Calculated properties

compound & space group & functional & result \\
\hline
iron uranate & Pca2$_1$ & r2SCAN+U & bulk modulus 129 GPa \\
Ni$_4$Ru$_3$ & I4/mmm & r²SCAN & density 10.72 g/cm³; energy above competing phases 144 meV/atom; cohesive energy 5.21 eV/atom; states at Fermi level 1.15 per eV per atom \\